Calculated properties

formula  case  theory  remark  result
In2O3 (bixbyite), (111) surface, no adsorbates  1.78 nm² surface cell  HSE06//r2SCAN+rVV10  -  energy of the slab's highest occupied electronic state, with the vacuum level at zero -7.18 eV; conduction band minimum of the slab relative to vacuum -4.80 eV
amorphous Si3N4 with 4.3 NH2 and 4.3 NH per nm²  etch step (*N)3SiF + H2O(g) → (*N)2SiF(OH) + *NH (H2O breaking the Si-N back bond), at the Si that starts bonded to F at 1.61, N at 1.74, N at 1.74 and N at 1.75 Å, whose 1.74 Å bond breaks, 1.16 nm² cell  r2SCAN+rVV10  one patch of a glass that a learned potential made; one site of one small amorphous model; the surface is metastable, as it has a lower form  vacuum-aligned HOMO level of the starting slab -4.72 eV; energy of the lowest unoccupied state of the initial slab, referenced to vacuum -0.86 eV; change in outward dipole moment per cell from the initial surface to the transition state 0.06 e Å; Hirshfeld charge at the saddle point on the N atom taking part in the reaction -0.34 e
α-quartz SiO2(0001) with a silanol number of 9.7 OH/nm² (all geminal)  etch step (*O)SiF3 + HBr(g) → *OH + SiBrF3(g) (HBr breaking the last Si-O back bond; once the site has reacted with 1 HF), 1.44 nm² surface cell  r2SCAN+rVV10  -  top of the slab's occupied states relative to vacuum at the end of the step, with any evolved gas removed -8.12 eV; E_LUMO of the reacted slab (E_vac = 0, any gas product removed) -1.88 eV; change in perpendicular dipole moment per cell from the starting surface to the end of the step (positive towards the vacuum, any evolved gas removed) 0.05 e Å
adsorbate-free GaN(10-10)  etch step (*Cl)2(*N)GaCl → the surface without it + GaCl3(g) (GaCl3 leaving; once the site has reacted with 3 Cl2), 0.99 nm² surface cell  r2SCAN+rVV10  -  vacuum-aligned HOMO level of the starting slab -6.01 eV; energy of the lowest unoccupied state of the initial slab, referenced to vacuum -4.65 eV; top of the slab's occupied states relative to vacuum at the end of the step, with any evolved gas removed -5.40 eV; E_LUMO of the reacted slab (E_vac = 0, any gas product removed) -3.82 eV
Si(111):Cl  reaction P(SiH3)3(g) + Cl* → P(SiH3)2* + SiH3Cl(g) (exchange with a surface group; the two bonds swap partners) at a surface Si atom, 1.15 nm² supercell  r2SCAN+rVV10  its k-points omit Γ, so the gap may be too wide  vacuum-referenced highest occupied level of the unreacted slab -6.01 eV; E_LUMO of the slab vs. vacuum (before the step) -4.82 eV; highest occupied orbital energy E_HOMO of the reacted slab (vacuum level at zero, any gaseous product desorbed) -5.74 eV
Si0.5Ge0.5(100) surface with OH on the Si atom and H on the Ge atom of every dimer, on alternating sides of the dimer row  etch step (*Ge)(*GeH)(*Si)Si(OH) + HF(g) + HF(g) → (*Ge)(*Si)SiF(OH) + *GeH2 + HF(g) (HF breaking the Si-Ge dimer bond, with a second HF as the proton's relay), attack on the 2.46 Å bond of Si, initial distances to O, Si, Ge and Ge of 1.66, 2.36, 2.40 and 2.46 Å respectively, 1.22 nm² slab cell  r2SCAN+rVV10  its k-points omit Γ, so the gap may be too wide; one random arrangement of the alloy  vacuum-aligned HOMO level of the starting slab -4.73 eV; energy of the lowest unoccupied state of the initial slab, referenced to vacuum -3.24 eV; top of the slab's occupied states relative to vacuum at the end of the step, with any evolved gas removed -4.70 eV; E_LUMO of the reacted slab (E_vac = 0, any gas product removed) -3.16 eV
aminated m-HfO2(001) (initially 3.8 μ-NH2 nm⁻² and 3.8 μ-OH nm⁻²) at an adsorbed HF coverage of 5.7 nm⁻²  1.05 nm² surface cell  HSE06//r2SCAN+rVV10  a rebuilt layer, which a real surface needn't reach; the starting surface has a lower form  energy of the slab's highest occupied electronic state, with the vacuum level at zero -5.65 eV; conduction band minimum of the slab relative to vacuum -0.65 eV
amorphous Si2N2O surface bearing 1.7 NH2 groups, 3.4 OH groups and 3.4 NH groups per square nanometer  etch step (*N)(*O)2Si(NH2) + HF(g) + H2O(g) → (*N)(*O)2SiF + H2O(g) + NH3(g) (HF replacing NH2, with H2O as the proton's relay), site: Si, initial bonds: O 1.63 Å, O 1.64 Å, N 1.71 Å, N 1.72 Å, bond broken: 1.71 Å, cell area: 1.18 nm²  r2SCAN+rVV10  its edge-sharing tetrahedra may be unusually reactive; one patch of a glass that a learned potential made; one site of one small amorphous model; the surface is metastable, as it has a lower form  top of the slab's occupied states relative to vacuum at the end of the step, with any evolved gas removed -6.01 eV; E_LUMO of the reacted slab (E_vac = 0, any gas product removed) -1.53 eV; change in perpendicular dipole moment per cell from the starting surface to the end of the step (positive towards the vacuum, any evolved gas removed) -0.28 e Å
non-crystalline Al2O3 with 7.2 surface OH groups per square nanometer  inhibitor layer of 1-octanethiol (bound by OctSH + OH* → C8H17S* + H2O), 1.11 nm² supercell, coverage of 0.9 molecules/nm²  r2SCAN+rVV10  one patch of a glass that a learned potential made; the slab has a lower form  top of the occupied states of the slab on the absolute (vacuum) energy scale -5.36 eV; conduction band minimum of the slab relative to vacuum -2.29 eV
adsorbate-free m-ZrO2(-111)  1.33 nm² surface cell  r2SCAN+rVV10  -  energy of the slab's highest occupied electronic state, with the vacuum level at zero -6.85 eV; conduction band minimum of the slab relative to vacuum -2.73 eV
clean AlN(11-20) surface  neutral P atom on N's site, 1.07 nm² supercell  r2SCAN+rVV10  its k-points omit Γ, so the gap may be too wide  highest occupied level of the slab (with P in the third atomic layer, relative to vacuum) -5.59 eV; lowest unoccupied level of the slab (with P in the third atomic layer, relative to vacuum) -2.12 eV; highest occupied level of the slab (with P in the fourth atomic layer, relative to vacuum) -5.62 eV; lowest unoccupied level of the slab (with P in the fourth atomic layer, relative to vacuum) -2.06 eV
initially bare Ge(100), with buckled dimers (p(2×2)), after adsorbing 6.3 F per nm²  1.28 nm² cell  r2SCAN+rVV10  this method missed its lab check on level shifts  energy of the slab's highest occupied electronic state, with the vacuum level at zero -7.23 eV; conduction band minimum of the slab relative to vacuum -5.91 eV